First-principles data

At the one-shot HSE06 on r2SCAN+rVV10 orbitals and geometries level, a Pca2_1 Hf0.5Zr0.5O2 (010) slab in vacuum (5 cation layers) (P_s along c, interleaved Hf and Zr atomic layers, nothing adsorbed) (remark: not checked against measurements; the k-mesh can miss a band edge) shows an E_vac − E_VBM at the surface with the higher E_vac of 8.21 eV, an ionisation potential referenced to the lower of the two faces' vacuum levels of 7.90 eV, an EA (higher-vacuum-level surface) of 3.10 eV, an electron affinity (EA) on the lower-vacuum-level side of 2.79 eV and a computed VBM–CBM gap (counting any surface states) of 5.11 eV.

At the r2SCAN+rVV10 level, a free-standing (-101) film of 12 cation layers cut from monoclinic (P21/c) ZrO2 (bare) (remark: not checked against measurements; the k-mesh can miss a band edge) shows an energy from the valence band maximum to the vacuum level (average of both surfaces) of 6.61 eV, an electron affinity E_vac − E_C (avg. of both sides) of 2.38 eV and a computed VBM–CBM gap (counting any surface states) of 4.23 eV.

According to r2SCAN+rVV10, a Pca2_1 HfO2 (011) slab in vacuum (8 cation layers) (polar axis: c, cell area: 37 Å², positive face: N replaces O, negative face: H⁺ added, 1 of each per cell) (remark: not checked against measurements; sensitive to the arrangement of H; the k-mesh can miss a band edge) has an ionisation potential at the positive polar surface of 5.90 eV, an ionization energy of the negative polar surface of 5.61 eV, an EA (positive polar face) of 1.87 eV, an E_vac − E_CBM at the negative polar face of 1.57 eV and a computed VBM–CBM gap (counting any surface states) of 4.03 eV.

According to one-shot HSE06 on r2SCAN+rVV10 orbitals and geometries, a free-standing (110) film of 10 cation layers cut from zinc blende (F-43m) AlN (indexed on a 4.4 × 4.4 × 4.4 Å cell, bare) (remark: not checked against measurements; the k-mesh can miss a band edge) has an energy from the valence band maximum to the vacuum level (average of both surfaces) of 6.49 eV, an electron affinity E_vac − E_C (avg. of both sides) of 2.47 eV and a computed VBM–CBM gap (counting any surface states) of 4.02 eV.

According to HSE06 on r2SCAN+rVV10 geometries, a free-standing (10-10) film of 4 cation layers cut from hexagonal (P-3m1) La2O3 (Miller indices referred to a 3.9 × 3.9 × 6.1 Å cell, clean surface) (remark: this method missed its lab check; it may have no barrier to the lower form; only metastable; the k-mesh can miss a band edge) has an ionization energy from the bulk VBM at the surface with the higher vacuum level of 6.22 eV and an IP (bulk VBM, lower-vacuum-level side) of 6.19 eV.

At the one-shot HSE06 on r2SCAN+rVV10 orbitals and geometries level, the 5-cation-layer brookite TiO2(001) slab in vacuum (Miller indices referred to a 9.2 × 5.4 × 5.1 Å cell, clean surface) (remark: not checked against measurements; the k-mesh can miss a band edge) shows an energy from the valence band maximum to the vacuum level (average of both surfaces) of 8.25 eV.

At the one-shot HSE06 on r2SCAN+rVV10 orbitals and geometries level, a freestanding (101)-oriented rutile SnO2 (P42/mnm) film 6 cation layers thick (+2% equibiaxial strain, adsorbate-free) (remark: this method missed its lab check; the k-mesh can miss a band edge) shows a bulk-referenced ionization potential (average of the two surfaces) of 8.54 eV.

At the r2SCAN+rVV10 level, a free-standing (001) film of 6 cation layers cut from α-PbO2-type (Pbcn) GeO2 (indexed on a 4.3 × 5.3 × 4.8 Å cell, bare) (remark: the same calculation in HSE06 missed its lab check; the k-mesh can miss a band edge) shows a bulk-referenced ionization potential (average of the two surfaces) of 8.11 eV.